r2SCAN meta-GGA gives the Se2TeZn3 (100) surface (space group I-4m2, #119) (film 8.2 angstroms in thickness) an IP of 5.60 eV.
DFT (PBEsol) predicts that the Al2As6Ga3In (100) surface (space group C2, #5) (film 12.1 angstroms in thickness) has an IP of 5.09 eV.
MS-PBEl gives a neutral Pd-on-Se antisite in a sheet of PdSeO3 (40-atom cell) (remark: doubtful) an IP of 5.03 eV.
PBEsol+D3(BJ) gives the HLiTe (110) surface (space group Pmc2_1, #26) (film 3.7 angstroms in thickness) an IP of 5.29 eV.